Computed values

dipolar dissociation (DD) channel e + SnOI<sub>2</sub> → I⁻ + [SnOI]⁺ + e (gas phase, rearranged cation) | B2GP-PLYP-D3(BJ)//ωB97X-D3(BJ) (remark: not checked against measurements) | thermodynamic threshold (T = 0 K) 6.57 eV
OH⁻ attack on a WO<sub>2</sub>(OH)-OWO<sub>2</sub>OH cluster representing WO<sub>3</sub> with W–O bond rupture in aqueous medium, 1 further explicit water, etchant at 1 mol/L, hydrolysis | PBE0-D3(BJ)/SMD//B3LYP-D4 (remark: this method missed its lab check; includes the metal's uptake of water; the metal may hold too few waters; with so few waters the separated reactants lie too high, so the etchant seems too reactive; forms with a further bridge, which can be much lower, were left out) | free energy of the pre-reaction complex with respect to the isolated reactants at 25 °C -120.4 kJ mol⁻¹ | transition-state Gibbs energy with respect to the separated reactants (W–O scission, 25 °C) -105.7 kJ mol⁻¹ | ΔG<sub>PC</sub> relative to isolated reactants (T = 25 °C) -117.7 kJ mol⁻¹
gas-phase reaction InH2(NHtBu) → InH2(NH2) + Me2C=CH2 | ωB97M(2)//PBE0-D3(BJ) (remark: not checked against measurements) | ΔH‡ (298 K), one step 289.5 kJ mol⁻¹
interstitial F in the subsurface of Si-terminated CoSi<sub>2</sub>(111), 2.0 F atoms/nm², most stable site 2.58 to 5.16 Å deep | rev-vdW-DF2 | h_F above the clean-surface top atomic plane -3.66 Å | minimum F–Si interatomic distance 1.83 Å | minimum F–Co interatomic distance 1.95 Å | Bader effective charge of F -0.95 e
clean Mo(110), reaction MoCp2H2 → C10H11Mo* + H* (by C-H scission; MoCp2H2 = bis(cyclopentadienyl)dihydridomolybdenum) at a full inhibitor layer of acetylacetone (enol) (bound by Hacac → C5H7O2* + ½ H2; 3.3 per nm²), less one molecule per cell,, 1.54 nm² cell | r2SCAN+rVV10 (remark: not checked against measurements) | adsorbed-product state energy with respect to the isolated reactants 0.68 eV
amorphous In-Zn mixed oxide with a molar In-to-Zn ratio of 1:3, In atom (bonded to 5 O; to 6 O without the defect; 2.68 Å from the defect) at interstitial H (charge +1; as a hydroxyl; nearest metals Zn at 2.4 Å, Zn at 2.5 Å, Zn at 2.6 Å, In at 2.7 Å and Zn at 2.8 Å) | LAK on r2SCAN geometries (remark: such values missed their lab check, which had only other elements; a learned potential made the glass; includes a lasting rearrangement of the glass) | QCC C_Q for In-115 -241 MHz
bare Mo(110) versus amorphous SiO2 with 4.1 OH per nm², initial uptake of tricarbonyl(trimethylenemethane)ruthenium after the inhibitor aniline (100 Pa; a full layer wherever it stays), precursor at 10 Pa | transition-state theory on r2SCAN+rVV10 (no better than guessing on published processes) (remark: this method missed its lab check on sticking probabilities; first steps on ideal surfaces, not a film's selectivity; one patch of a glass that a learned potential made; the limits are for a further step that takes 1 s or no time; the reference surface relaxed to a lower form; the slab has a lower form; this approach missed its lab check on selectivity; uptake on Mo(110) is rough) | lower bound on the orders of magnitude by which uptake is faster on Mo(110) than on SiO<sub>2</sub> at 150 °C -7.5 | lower bound on the orders of magnitude by which uptake is faster on Mo(110) than on SiO<sub>2</sub> at 250 °C -8.8 | lower bound on the orders of magnitude by which uptake is faster on Mo(110) than on SiO<sub>2</sub> at 350 °C -9.6 | upper end of the range of log10(rate on Mo(110) / rate on SiO<sub>2</sub>) for uptake at 150 °C -4.7 | upper end of the range of log10(rate on Mo(110) / rate on SiO<sub>2</sub>) for uptake at 250 °C -2.5 | upper end of the range of log10(rate on Mo(110) / rate on SiO<sub>2</sub>) for uptake at 350 °C -0.3
a-SiO<sub>2</sub> surface, OH coverage 4.1 nm⁻², reaction O-SiH(NMe2)2* → O-SiH(NMeCH2)* + HNMe2 (hydrogen transfer between ligands; following O-H* + SiH(NMe2)3 → O-SiH(NMe2)2* + HNMe2; the grafted Si is bonded to one O of the surface), 1.45 nm² cell | RPBE//r2SCAN+rVV10 (remark: not checked against measurements; one patch of a glass that a learned potential made) | activation barrier 2.35 eV
dissociative electron attachment to gas-phase C<sub>2</sub>HF<sub>3</sub> yielding C<sub>2</sub>F<sub>3</sub>⁻ + H, parent molecule: trifluoroethylene | B2GP-PLYP-D3(BJ)//ωB97X-D3(BJ) (remark: not checked against measurements) | thermodynamic threshold (T = 0 K) 2.66 eV
wurtzite AlN containing 16.7 at.% indium relative to total cations, (0001) film at -1% biaxial strain, one quasi-random Al40In8N48 cell, single domain | LDA (remark: the same calculation in r2SCAN+rVV10 missed its lab check) | d33,f (clamped film, out-of-plane) 3.38 pm/V
polar orthorhombic (Pca21) Hf0.5Zr0.5O2 with Y on 6.25% of the cation sites, Sc on 6.25% of the cation sites and compensating vacancies on 3.12% of the O sites, stress-free, one quasi-random Hf14Zr14Y2Sc2O62 cell, single domain, axis 1 the long one and 3 along the polarization as counted from fluorite | r²SCAN (remark: not checked against measurements; the polar phase is strongly distorted) | piezoelectric coefficient e<sub>31</sub> 4.32 C/m² | piezoelectric coefficient e<sub>32</sub> -0.98 C/m² | piezoelectric coefficient e<sub>15</sub> 0.27 C/m² | piezoelectric coefficient e<sub>24</sub> 1.09 C/m²
H-terminated Si(110) (except at the reaction site), reaction GeH3SiH3(g) → GeH2SiH3* + H* (dissociative adsorption) at two bonded surface atoms (bare Si and bare Si), 1.25 nm² cell | transition-state theory on rev-vdW-DF2//r2SCAN+rVV10 (remark: r2SCAN+rVV10 missed its lab check on barriers) | log10 surface reaction rate constant (s⁻¹, from the adsorbed state, 800 °C) 10.7 | log10 surface reaction rate constant (s⁻¹, from the adsorbed state, 1000 °C) 11.0
wurtzite beryllium oxide (P6<sub>3</sub>mc), interstitial hydrogen atom, charge +1, no free-carrier scattering, averaged over directions | r2SCAN + T-matrix and Boltzmann transport (remark: this method missed its lab check on dopants that give free carriers; the defect's scattering is probably a little low; rough, as an atom is too loosely held to be harmonic) | critical defect density n<sub>c</sub> for a 10% loss of lattice thermal conductivity (LTC) at room temperature 6e+18 cm^-3 | critical defect density n<sub>c</sub> for a 50% loss of lattice thermal conductivity (LTC) at room temperature 8.4e+19 cm^-3
hexagonal La2O3 (P-3m1), interstitial B | HSE06 | nearest-neighbour B–O distance, charge state +3 1.38 Å | nearest-neighbour B–O distance, charge state -1 1.36 Å | nearest-neighbour B–O distance, charge state -3 1.42 Å
am-InGaZnO<sub>4</sub>, O atom (bonded to 3 In and 1 Zn; 3.45 Å from the defect) at an O vacancy holding two H (charge +2; as one H on metal and a hydroxyl; the missing O was bonded to 2 Ga and 1 Zn; nearest metals Ga at 1.8 Å, Ga at 1.9 Å, Zn at 2.5 Å, Zn at 3.9 Å and Ga at 3.9 Å) | LAK on r2SCAN geometries (remark: such values missed their lab check; a learned potential made the glass) | C_Q(¹⁷O) -2.35 MHz
the reaction HCHO* → CH2* + O* on Si-terminated NbSi2(10-12) | harmonic transition-state theory on optB88-vdW//rev-vdW-DF2 (remark: the same calculation in rev-vdW-DF2 missed its lab check on barriers; the surface itself rearranges) | log10 of the forward rate constant in s⁻¹ at 200 °C 4.8 | log10 of the forward rate constant in s⁻¹ at 300 °C 6.3 | log10 of the forward rate constant in s⁻¹ at 400 °C 7.4 | log10 of the backward rate constant in site⁻¹ s⁻¹ at 300 °C and unit coverages -7.0 | base-10 logarithm of the reactive sticking coefficient at 300 °C 0.0